Computed values

Formula	Symmetry	System	Method	Mean atomic volume [Å³ per atom]
Y4S3O4	Amm2, no. 38	under 3 GPa	HSE06	16.3